First-principles data

crystal & system & functional & remark & result \\
\hline
clean W(110) & reaction [C4H9S]* + AlMe2(OiPr) → Me* + [C4H9S]AlMe(OiPr) (AlMe2(OiPr) = isopropoxodimethylaluminium) at a full inhibitor layer of butanethiol (bound by BuSH → C4H9S* + ½ H2; 6.1 per nm²), less one molecule per cell,, 1.48 nm² periodic slab model & optB88-vdW//r²SCAN+rVV10 & not checked against measurements; from a constrained structure, not a true saddle; the reference layer relaxed to a lower form & transition-state energy relative to the separated reactants 0.31 eV; activation barrier relative to the adsorbed state 1.06 eV \\
amorphous HfO$_2$ surface with an OH density of 6.7 nm⁻² & reaction MoCl5 → MoCl4* + Cl* at a full inhibitor layer of acetylacetone (enol) (bound by Hacac + OH* → C5H7O2* + H2O; 3.3 per nm²), 1.19 nm² periodic slab model & HSE06-D3(BJ)//r²SCAN+rVV10 & not checked against measurements; one patch of a glass that a learned potential made; the top may be a constrained point on the way into the layer; the top of the way in, as none of the reaction's own was located & transition-state energy relative to the separated reactants 1.16 eV; transition-state energy difference between the inhibited and uninhibited surfaces (inhibited − uninhibited, each at its best site) 4.05 eV \\